{"formula": "orthorhombic sodium ozonide", "sg": "Imm2", "case": "(010) facet, thickness t = 16.2 Å", "xc": "vdW-DF", "workfunction [eV]": 5.34}
{"formula": "In4Ga4SSe7", "sg": "P1", "xc": "r2SCAN+D3(BJ)", "theoretical largest energy gap near the Fermi level [eV]": 1.032, "theoretical E_LUMO − E_HOMO [eV]": 1.032}
{"formula": "trigonal K₂RbI₃", "sg": "P3̄m1", "case": "(112̄0) facet, thickness t = 12.6 Å", "xc": "PBEsol", "IP [eV]": 5.30}
{"formula": "La5Ge2Sb", "sg": "Fmmm", "xc": "SOGGA", "D(E) averaged from about 0.4 eV below to about 0.4 eV above EF [states/eV per atom]": 1.185}
{"formula": "monoclinic In₆P₄AsSb", "sg": "C2", "xc": "r2SCAN+D3(BJ)-ATM", "theoretical largest energy gap near the Fermi level [eV]": 0.603, "theoretical E_LUMO − E_HOMO [eV]": 0.603}
{"formula": "Sr8Sb5Te", "sg": "I-4", "case": "Ca substituting for Sr (site 1 of 2), 1 in 16", "xc": "HISS", "D(E) averaged from about 0.4 eV below to about 0.4 eV above EF [states/eV per atom]": 0.488}
{"formula": "UNI", "case": "sheet", "xc": "HSE06", "remark": "doubtful", "D(E) averaged from about 0.4 eV below to about 0.4 eV above EF [states/eV per atom]": 0.050, "spin polarisation near the Fermi level [%]": 99.92}
{"formula": "monoclinic Si₂PN", "sg": "P2/m", "xc": "HSE06", "V/N [Å³ per atom]": 16.3}
{"formula": "A15 AuZr₃", "case": "substitutional Pd on the Au site (Pd_Au), 1-in-8 replacement", "xc": "r2SCAN", "substitution energy E_sub [eV]": 0.35}
{"formula": "triclinic Y₆Si₂SbTe₃", "sg": "P1̄", "case": "substitutional In on the Si site (In_Si), 1-in-6 replacement", "xc": "HSE06", "D(E) averaged from about 0.4 eV below to about 0.4 eV above EF [states/eV per atom]": 0.204}
{"formula": "1T-titanium disulfide", "sg": "P3̄m1", "case": "substitutional Ba on the Ti site (Ba_Ti), with 25% barium", "xc": "r2SCAN+D3(BJ)", "ΔV/V (per-atom volumes) [%]": 16.20}
{"formula": "cubic PtBaGe", "sg": "P2₁3", "case": "(001) facet, thickness t = 6.7 Å", "xc": "r2SCAN", "specific surface energy [J/m²]": 0.92}
{"formula": "W", "sg": "Pm-3n", "case": "(110) surface, 11.6 Å film", "xc": "PBEsol", "theoretical bandgap energy [eV]": 0.00, "experiment": "bulk W (β, Pm-3n): band gap = 0 eV (a metal, no gap)"}
{"formula": "monoclinic CdMgSe₂", "sg": "Cm", "case": "(010) facet, thickness t = 10.6 Å", "xc": "HSE06", "electron affinity (EA) [eV]": 3.71}
{"formula": "scandium oxyiodide", "case": "nanosheet", "xc": "optB88-vdW", "theoretical largest energy gap near the Fermi level [eV]": 1.907, "theoretical E_LUMO − E_HOMO [eV]": 1.907}
{"formula": "tetragonal PdFe₂Nb", "sg": "P4/mmm", "case": "neutral Fe antisite on the Nb site (Fe_Nb), 32-atom host supercell, chemical potentials taken from the elemental phases", "xc": "r2SCAN", "E_form [eV]": 0.08}